{"compound": "am-SiO₂ with a surface OH concentration of 4.1 per nm²", "system": "O atom (in CO2; bonded to C, and to Si of the surface; accepting an H bond from O) of reacted CO2 (inserted into a surface Si-O bond), coverage 0.69 per nm²", "method": "PBEsol ΔSCF on r2SCAN+rVV10 geometries", "remark": "its lab check passed, but had no case like this; one small patch, and a learned potential made the glass; the surface is metastable, as it has a lower form; other products may be lower", "O 1s XPS peak position on a binding-energy scale zeroed at the adsorbate-free surface's vacuum level and calibrated with one measured line [eV]": 539.47, "O 1s binding energy shift relative to the substrate peak [eV]": 1.31}